Crystal  Symmetry  Method  Cell volume per atom [Å3/atom]
MgP2  Pna21  r2SCAN  23.0
CrIr2Zn  P4/mmm  r2SCAN  13.6